At the HSE06 + Boltzmann transport with a constant mean free path level, YNb6Sn6 (P6/mmm) (r2SCAN structure) (remark: the same calculation in r2SCAN missed its lab check) shows an ordinary low-field Hall coefficient R_H for B ∥ a at 295 K (negative for electrons) of 7.09 ×10⁻¹⁰ m³/C, a low-field ordinary Hall coefficient R_H at 295 K for B ∥ c of 36.3 ×10⁻¹⁰ m³/C and an orientationally averaged weak-field ordinary Hall coefficient at 295 K of 16.8 ×10⁻¹⁰ m³/C.

According to HSE, a vacant O site with H and F introduced, near the interface of amorphous Al₂O₃ on amorphous InGaZnO₄ (in the amorphous InGaZnO₄, 2.4 Å away from interface 1) (remark: one site in one model; a nearby site is lower; a lower state of another sort isn't counted; a lower structure may be missing; not checked against measurements) has a passivation reaction energy (negative if exothermic) exchanging atoms with H₂ molecules and F₂ molecules, Fermi level at mid-gap of amorphous InGaZnO₄ of -5.64 eV and a passivation reaction energy (negative if exothermic) from HF (Fermi level at mid-gap of amorphous InGaZnO4) of -2.74 eV.

According to r²SCAN, an O atom (bonded to 2 In and 2 Zn; 3.04 Å from the defect) at interstitial H (charge -1; as a hydroxyl; nearest metals Zn at 2.2 Å, Ga at 2.2 Å, Ga at 2.6 Å, Zn at 2.8 Å and In at 3.1 Å) in InGaZnO₄ in the amorphous phase (remark: such values missed their lab check; a learned potential made the glass; metals trap two of the electrons, and in HSE06 such forms are almost never as stable as charge +1; includes a lasting rearrangement of the glass) has a nuclear quadrupole coupling constant C_Q of ¹⁷O of 1.61 MHz and an electric field gradient asymmetry parameter of 0.48.

According to RPBE ΔSCF on r2SCAN+rVV10 geometries, an S atom (bonded to C, and to Rh of the surface) of intact adsorbed COS on pristine Rh(111) (adsorbed at a surface density of 1.01 × 10¹⁴ per cm²) (remark: not checked against measurements; at best metastable, as a reacted form is lower) has a S 2p3/2 core-electron binding energy shift (ΔCEBE) relative to S bound to C in an isolated COS molecule once the adsorbate-free substrate's work function is added of -2.17 eV.

According to harmonic transition-state theory on rev-vdW-DF2, the reaction Ru(Me-amd)2(CO)* → Ru(Me-amd)(CO)* + Me-amd* on Ru(0001) (Me-amd: N,N'-dimethylacetamidinate) (remark: this method missed its lab check on barriers) has a base-10 logarithm of the forward reaction rate constant in s⁻¹ at 200 °C of 9.5, a base-10 logarithm of the forward reaction rate constant in s⁻¹ at 300 °C of 10.5, a base-10 logarithm of the forward reaction rate constant in s⁻¹ at 400 °C of 11.1 and a log10 k_b (s⁻¹ per site, unit coverages) at 300 °C of 5.0.

According to r²SCAN, an O atom (bonded to 4 In; 3.30 Å from the defect) at an O vacancy (charge +2; the missing O was bonded to 2 In and 1 Zn; nearest metals In at 2.1 Å, Zn at 2.2 Å, In at 2.6 Å, In at 3.3 Å and In at 3.4 Å) in amorphous In-Ga-Zn-O (In:Ga:Zn = 10:1:1) (remark: not checked against measurements; a learned potential made the glass; without the cell's charged background, about 0.2 eV higher per unit of positive charge; with the core hole its sign may differ) has a ΔE_B(O 1s, initial state) with respect to the pristine-film O average of 0.19 eV and an O 1s binding energy shift without final-state effects, relative to the same atom in the absence of the defect of 0.01 eV.

According to HSE06 ΔSCF on r2SCAN+rVV10 geometries, a surface Hf atom (bonded to 6 O, and to Si of the adsorbate; 1.3 Å below the adsorbate-free surface's top heavy atom) beside reacted Si2H6 (split into SiH3 (on O) and SiH3 (on Hf)) on bare monoclinic HfO2(-111) (coverage 0.76 per nm²) (remark: its lab check passed, but had no case like this; its calibration, in a metal, may not carry over; other products may be lower; less sure for a transition metal in a compound) has an E_B(Hf 4f7/2) (adsorbate-free surface E_vac = 0, calibrated to one experimental line) of 21.27 eV.

At the r2SCAN-D4/SMD//B3LYP-D4 with 12 explicit outer waters level, the acid dissociation [Al(C₆H₅O₇)(H₂O)₃] ⇌ [Al(C₆H₅O₇)(OH)(H₂O)₂]⁻ + H⁺ in water (ligand, in any protonation state: citrate) (remark: the same calculation in ωB97M-V/SMD missed its lab check; the method's mean absolute error on like measurements is 2.6 log units) shows a pKa value at 25 °C of 5.1.

At the rev-vdW-DF2 level, C in place of one Cu atom 3.5 Å below the Al-terminated θ-CuAl2(001) surface (C relaxes off the site) (remark: this method missed its lab check on pure metals) shows a formation energy of substitutional C at the Cu site with respect to CH₄(g) − 2 H₂(g) and Cu(s) of 3.43 eV.

According to r2SCAN+rVV10, a free-standing (101)-cut membrane of rutile-structured TiO₂ (P42/mnm) comprising 6 cationic layers (double-sided adsorption, 5 HF per side per (2×1) cell of 50 Å²) (remark: not checked against measurements) has an E_surf (mean of both faces, relative to the crystal and free HF at 0 K) of -1.14 J/m² and a ΔE_ads per HF vs. the bare slab (exothermic if negative) of -1.621 eV.

According to PBE0-D3(BJ) on r2SCAN+rVV10 geometries, the reaction Al-O + H2S → Al-SH + H-O of one molecule with one Al-O bond in amorphous Al2O3 (at one 1.77 Å bond picked for a low transition state, with the attacked Al bonded to 4 O, and the leaving O to 3 Al at angles of 91° and 138° to the bond) (remark: not checked against measurements; a learned potential made the glass; the search is unsure in glasses with a metal) has a ΔE(free molecule + empty glass → pre-reaction complex) of 0.25 eV.

At the harmonic transition-state theory on r2SCAN+rVV10//rev-vdW-DF2 level, the bond-breaking step that turns adsorbed TiNBr₂ into adsorbed TiNBr plus bromine adatom on N/Ti-terminated TiN(100) (remark: the same calculation in rev-vdW-DF2 missed its lab check on barriers; the saddle has no imaginary mode on a rigid slab) shows a base-10 logarithm of the forward reaction rate constant in s⁻¹ at 200 °C of -1.4, a base-10 logarithm of the forward reaction rate constant in s⁻¹ at 300 °C of 1.1, a base-10 logarithm of the forward reaction rate constant in s⁻¹ at 400 °C of 2.8 and a log10 k_b (s⁻¹ per site, unit coverages) at 300 °C of 8.9.